We ran LC-ωPBE-D3(BJ)/SMD//B3LYP-D4 on the aqueous GeH<sub>2</sub>(SiH<sub>3</sub>)-SiH<sub>3</sub> + OH⁻ reaction (Ge–Si cleavage, SiGe cluster model) (3 further explicit waters, etchant at 1 mol/L, direct path with no adduct) (remark: this method missed its lab check) and found that its relative Gibbs energy of the pre-reactive complex (25 °C, separated reactants as zero) is 35.0 kJ mol⁻¹, its ΔG(INT) relative to isolated reactants (bond cleaved, new group on central atom, T = 25 °C) is 124.3 kJ mol⁻¹, its relative free energy of the second transition structure (H transfer) at 25 °C, with the sum of the isolated reactants set to zero is 131.8 kJ mol⁻¹ and its free energy of the product complex with respect to the isolated reactants at 25 °C is 34.7 kJ mol⁻¹.
When the breaking of the germanium-hydrogen bond in GeH<sub>2</sub>(SiH<sub>3</sub>)-H (a molecular model of SiGe) by the F⁻ ion in water (3 further explicit waters, etchant at 1 mol/L, direct path with no adduct) is calculated with ωB97M-V/SMD//B3LYP-D4 (remark: this method missed its lab check), the relative Gibbs energy of the pre-reactive complex (25 °C, separated reactants as zero) is 34.0 kJ mol⁻¹, the Gibbs energy of activation Δ‡G from separated reactants (germanium–fluorine bond formation, germanium–hydrogen bond cleavage and hydrogen transfer, T = 25 °C) is 178.4 kJ mol⁻¹ and the free energy of the product complex with respect to the isolated reactants at 25 °C is 49.9 kJ mol⁻¹.
We ran ωB97M-V/C-PCM//B3LYP-D4 on NH<sub>3</sub>-mediated In–O bond hydrolysis in In(OH)<sub>2</sub>(H<sub>2</sub>O)–OIn(OH)<sub>2</sub>(H<sub>2</sub>O) (In<sub>2</sub>O<sub>3</sub> cluster model) in water (3 further explicit waters, etchant at 1 mol/L, hydrolysis) (remark: this method missed its lab check; includes the metal's uptake of water; the metal may hold too few waters; forms with a further bridge, which can be much lower, were left out) and found that its relative Gibbs energy of the pre-reactive complex (25 °C, separated reactants as zero) is -69.6 kJ mol⁻¹, its ΔG‡ (In–O cleavage, 25 °C, vs. separated reactants) is -26.4 kJ mol⁻¹ and its free energy of the product complex with respect to the isolated reactants at 25 °C is -29.7 kJ mol⁻¹.
When the aqueous oxidation of the Si-Si bond of SiH(OH)-SiH2 in the ring SiH(OH)(SiH2)3 (a cluster model of amorphous silicon) by HO2⁻ (3 further explicit waters, etchant at 1 mol/L, multistep oxidation) is calculated with ωB97M-V/SMD//B3LYP-D4 (remark: this method missed its lab check), the relative Gibbs energy of the pre-reactive complex (25 °C, separated reactants as zero) is -10.0 kJ mol⁻¹, the Gibbs free energy change at 25 °C from the separated reactants to transition state 1 (Si-O bond-forming step) is 10.1 kJ mol⁻¹, the Gibbs free energy change for forming the intermediate adduct from the separated reactants at 25 °C is -14.9 kJ mol⁻¹, the ΔG(TS2) vs. separated reactants (Si–O formation, Si–Si and O–O scission, H transfer, 25 °C) is -5.4 kJ mol⁻¹ and the free energy of the product complex with respect to the isolated reactants at 25 °C is -569.5 kJ mol⁻¹.
When the aqueous cleavage of the Si-Si bond of SiHF2-SiH3 (a cluster model of silicon) by F⁻ (3 further explicit waters, etchant at 1 mol/L, associative path) is calculated with ωB97M-V/C-PCM//B3LYP-D4 (remark: this method missed its lab check), the relative Gibbs energy of the pre-reactive complex (25 °C, separated reactants as zero) is 26.4 kJ mol⁻¹, the Gibbs free energy change at 25 °C from the separated reactants to transition state 1 (Si-F bond-forming step) is 32.4 kJ mol⁻¹, the free-energy difference at 25 °C (first intermediate, an adduct, minus separated reactants) is -17.7 kJ mol⁻¹, the G(TS2) − ΣG(isolated reactants) for the Si–O bond-forming step at 25 °C is 9.5 kJ mol⁻¹, the ΔG(separated reactants → adduct Int2) at 25 °C is 6.9 kJ mol⁻¹ and the Gibbs energy of the third transition state relative to the separated reactants (Si-Si breaks, 25 °C) is 45.3 kJ/mol.
We ran r2SCAN-D4/SMD//B3LYP-D4 on the aqueous cleavage of the Si-C bond of SiF3-CH3 (a cluster model of a low-k organosilicate) by HF (1 further explicit water, etchant at 1 mol/L, associative path) (remark: this method missed its lab check) and found that its relative Gibbs energy of the pre-reactive complex (25 °C, separated reactants as zero) is 26.0 kJ mol⁻¹, its Gibbs free energy change for forming the intermediate adduct from the separated reactants at 25 °C is 45.8 kJ mol⁻¹, its Gibbs energy of the second transition state relative to the separated reactants (Si-O forms, Si-C breaks and H transfer, 25 °C) is 127.0 kJ/mol and its free energy of the product complex with respect to the isolated reactants at 25 °C is -62.0 kJ mol⁻¹.
We ran r2SCAN-D4/SMD//B3LYP-D4 on the cleavage of the Sn-O bond in Sn(OH)<sub>3</sub>-OSi(OH)<sub>3</sub> (a model cluster for Sn silicate) by aqueous HCl (3 further explicit waters, etchant at 1 mol/L, its parts already together, a path on which the metal first binds the new group) (remark: this method missed its lab check; includes the metal's uptake of water; the metal may hold too few waters; forms with a further bridge, which can be much lower, were left out) and found that its relative Gibbs energy of the pre-reactive complex (25 °C, separated reactants as zero) is -68.6 kJ mol⁻¹, its Gibbs free energy change at 25 °C from the separated reactants to transition state 1 (Sn-Cl bond-forming step) is -33.2 kJ mol⁻¹, its relative Gibbs energy of intermediate 1 (bond intact, new group other than H2O on the metal center, 25 °C, separated reactants = 0) is -88.2 kJ mol⁻¹, its relative Gibbs energy of TS2 (2 H transfers, 25 °C, separated reactants = 0) is -61.5 kJ mol⁻¹, its G<sub>rel</sub> of intermediate 2 after coordination of a new non-water ligand to the metal and before bond cleavage (25 °C, reference: separated reactants) is -60.4 kJ mol⁻¹ and its ΔG(TS3, Sn–O cleavage) vs. separated reactants at 25 °C is -42.4 kJ mol⁻¹.
We ran ωB97M-V/C-PCM//B3LYP-D4 on the aqueous cleavage of the Ge-Ge bond of Ge(GeH3)(SiH3)(OH)-GeH3 (a cluster model of SiGe) by water (3 further explicit waters, in pure water, direct path with no adduct) (remark: this method missed its lab check) and found that its relative Gibbs energy of the pre-reactive complex (25 °C, separated reactants as zero) is 20.2 kJ mol⁻¹, its Gibbs energy of the transition state relative to the separated reactants (Ge-O forms, Ge-Ge breaks and H transfer, 25 °C) is 148.7 kJ/mol and its free energy of the product complex with respect to the isolated reactants at 25 °C is 22.7 kJ mol⁻¹.